Simulation summary

Within DFT-r2SCAN, an O atom (bonded to 2 Ga and 1 Zn; to 3 Ga and 1 Zn without the defect; 3.37 Å from the defect) at an O vacancy holding one H (charge -1; as H on metal; the missing O was bonded to 1 In, 2 Ga and 1 Zn; nearest metals Ga at 1.7 Å, Zn at 2.1 Å, In at 2.3 Å, Ga at 2.6 Å and Ga at 3.4 Å) in non-crystalline In–Ga–Zn oxide with [In]:[Ga]:[Zn] = 1:4:1 (remark: such values missed their lab check; a learned potential made the glass; metals trap two of the electrons, and in HSE06 such forms are almost never as stable as charge +1; includes a lasting rearrangement of the glass; the sign means little, as η is near 1) is found to have a nuclear quadrupole coupling constant C_Q of ¹⁷O of 3.73 MHz and an EFG asymmetry parameter η of 0.97. An O atom (bonded to 1 In and 2 Ga; 3.21 Å from the defect) at interstitial H (charge +1; as a hydroxyl; nearest metals Ga at 2.4 Å, Ga at 2.4 Å, Ga at 3.0 Å, Ga at 3.1 Å and In at 3.4 Å) in amorphous InGaO_x (In/Ga = 1/2) was studied in HSE06 on r²SCAN geometries (remark: such values missed their lab check; a learned potential made the glass), where its nuclear quadrupole coupling constant C_Q of ¹⁷O equals 4.85 MHz. An O atom (neighbours Ga at 1.82 Å (which has 4 O), Ga at 1.93 Å (5 O), Zn at 2.01 Å (4 O); 1.91 Å from the defect) at an O vacancy (charge +2; the missing O was bonded to 2 Ga and 1 Zn; nearest metals Zn at 2.1 Å, Ga at 2.1 Å, Ga at 2.5 Å, Ga at 3.1 Å and Ga at 3.7 Å) in amorphous GaZnO_x (Ga/Zn = 1/1) was studied in LAK on r²SCAN geometries (remark: such values missed their lab check; a learned potential made the glass; includes a lasting rearrangement of the glass), where its nuclear quadrupole coupling constant C_Q of ¹⁷O equals 5.16 MHz and its EFG asymmetry parameter η equals 0.86. An O atom (bonded to 3 In and 1 Zn at 1.99 to 2.29 Å) in amorphous In-Ga-Zn oxide (In:Ga:Zn = 2:1:3) (defect-free, quenched sample 4) was studied in HSE06 on r²SCAN geometries (remark: such values missed their lab check; a learned potential made the glass), where its nuclear quadrupole coupling constant C_Q of ¹⁷O equals 2.67 MHz. Within DFT-r2SCAN, an O atom (bonded to 3 Ga; to 3 Ga and 1 Zn without the defect; 2.78 Å from the defect) at an O vacancy (charge +2; the missing O was bonded to 3 Ga; nearest metals Ga at 2.0 Å, Ga at 2.1 Å, Ga at 2.7 Å, Ga at 2.7 Å and Zn at 3.2 Å) in amorphous Ga-Zn oxide (Ga:Zn = 5:1) (remark: such values missed their lab check; a learned potential made the glass) is found to have a nuclear quadrupole coupling constant C_Q of ¹⁷O of 4.47 MHz and an EFG asymmetry parameter η of 0.50. Within DFT-r2SCAN, an O atom (bonded to 2 In and 2 Zn; 3.68 Å from the defect) at an O vacancy with one H 3.5 Å away (charge -1; as H on metal; the missing O was bonded to 3 In and 1 Zn; the metals nearest to the vacant site are Zn at 1.5 Å, Zn at 1.7 Å, Zn at 1.8 Å, Zn at 2.4 Å and Zn at 3.2 Å) in amorphous-phase InGaZnO4 (remark: such values missed their lab check; a learned potential made the glass; metals trap two of the electrons, and in HSE06 such forms are almost never as stable as charge +1; includes a lasting rearrangement of the glass) is found to have a nuclear quadrupole coupling constant C_Q of ¹⁷O of 2.72 MHz and an EFG asymmetry parameter η of 0.83. An O atom (bonded to 3 Ga at 1.82 to 2.05 Å) in amorphous InGaO_x (In/Ga = 1/5) (undefected host, quenched structure no. 3) was studied in HSE06 on r²SCAN geometries (remark: such values missed their lab check; a learned potential made the glass), where its nuclear quadrupole coupling constant C_Q of ¹⁷O equals 5.20 MHz. An O atom (bonded to 4 In; 3.77 Å from the defect) (the lower in coupling of 2 such) at an O vacancy with one H 4.3 Å away (charge -1; as H on metal; the missing O was bonded to 2 In and 1 Ga; the metals nearest to the vacant site are In at 1.8 Å, In at 2.0 Å, In at 2.2 Å, In at 2.3 Å and In at 3.8 Å) in amorphous InGaO_x (In/Ga = 2/1) was studied in DFT-r2SCAN (remark: such values missed their lab check; a learned potential made the glass; it may ionize in a larger cell; metals trap two of the electrons, and in HSE06 such forms are almost never as stable as charge +1), where its nuclear quadrupole coupling constant C_Q of ¹⁷O equals -2.17 MHz and its EFG asymmetry parameter η equals 0.63.